vdW-DF-C09 predicts that Mo4Rh [R-3m] (remark: doubtful: it includes the strain energy of another functional's geometry) has a formation energy from the elements of 0.10 eV per atom.
r2SCAN meta-GGA predicts that InGa3As2Sb2 [R3m] has a formation energy from the elements of -0.27 eV per atom.
MS-PBEl gives TiRh4Zn2Mg [P4/mmm] (remark: doubtful: it includes the strain energy of another functional's geometry) a formation energy from the elements of -0.65 eV per atom.
HSE06 hybrid DFT predicts that WZnAl2 [I-4m2] (remark: doubtful: it includes the strain energy of another functional's geometry) has a formation energy from the elements of -0.12 eV per atom.